| formula | case | functional | remark | result |
|---|---|---|---|---|
| amorphous HfO2 with 6.7 OH per nm² | reaction CoCp2 → Co(C5H5)* + C5H5* (CoCp2 = bis(cyclopentadienyl)cobalt), 1.19 nm² cell, gas at 10 Pa | transition-state theory on HSE06-D3(BJ)//r2SCAN+rVV10 | r2SCAN+rVV10 missed its lab check on sticking probabilities; a lower path may exist; a spin crossing wasn't calculated; a structure isn't fully relaxed; its electronic state is in doubt; one patch of a glass that a learned potential made; the path was followed in a higher electronic state; the product can fall back, so it assumes a further step that takes 1 s; the saddle covers only part of the step; with estimated vibrations | log10(r_net / s⁻¹) per site at 150 °C, competing reactions neglected -8.1; log10(r_net / s⁻¹) per site at 250 °C, competing reactions neglected -8.2; log10(r_net / s⁻¹) per site at 350 °C, competing reactions neglected -9.0; log10(r_net / s⁻¹) per site at 450 °C, competing reactions neglected -9.6 |
| amorphous SiO₂ surface bearing 4.1 OH groups per nm² | reaction O-H* + Cu(dmap)2 → O-Cu(dmap)* + Hdmap (Cu(dmap)2 = bis(1-dimethylamino-2-propoxo)copper) at a full inhibitor layer of (dimethylamino)trimethylsilane (bound by SiMe3(NMe2) + H* → SiC3H9* + C2H7N; 2.8 per nm²), less one molecule per cell,, A = 1.45 nm², P = 10 Pa | transition-state theory on HSE06-D3(BJ)//r2SCAN+rVV10 | not checked against measurements; an unconfirmed saddle; one patch of a glass that a learned potential made; the slab has a lower form; with estimated vibrations | log10(r_net / s⁻¹) per site at 150 °C, competing reactions neglected -1.9; log10(r_net / s⁻¹) per site at 250 °C, competing reactions neglected -2.2; log10(r_net / s⁻¹) per site at 350 °C, competing reactions neglected -2.3 |
| clean TiN (100) facet | reaction MoCl5 → MoCl4* + Cl* at a full inhibitor layer of methanesulfonic acid (bound by MeSO3H → CH3SO3* + ½ H2; 5.6 per nm²), less one molecule per cell,, A = 1.78 nm², P = 10 Pa | transition-state theory on optB88-vdW//r2SCAN+rVV10 | not checked against measurements; each molecule is taken to wait as the bound ion; from a constrained structure, not a true saddle; the adsorbed precursor is ionized, so this holds only at about one per cell; the product can fall back, so it assumes a further step that takes 1 s; with estimated vibrations | log10(r_net / s⁻¹) per site at 250 °C, competing reactions neglected -0.9; log10(r_net / s⁻¹) per site at 400 °C, competing reactions neglected -3.9; log10(r_net / s⁻¹) per site at 550 °C, competing reactions neglected -5.9 |
| clean (110) surface of tungsten | reaction Ru(tmm)(CO)3 → Ru(tmm)(CO)2* + CO* (Ru(tmm)(CO)3 = tricarbonyl(trimethylenemethane)ruthenium) at a full inhibitor layer of aniline (bound by aniline → C6H6N* + ½ H2; 2.7 per nm²), A = 1.48 nm², P = 10 Pa | transition-state theory on optB88-vdW//r2SCAN+rVV10 | not checked against measurements; the product can fall back, so it assumes a further step that takes 1 s; with estimated vibrations | log10(r_net / s⁻¹) per site at 150 °C, competing reactions neglected -1.1; log10(r_net / s⁻¹) per site at 250 °C, competing reactions neglected -4.1; log10(r_net / s⁻¹) per site at 350 °C, competing reactions neglected -6.1 |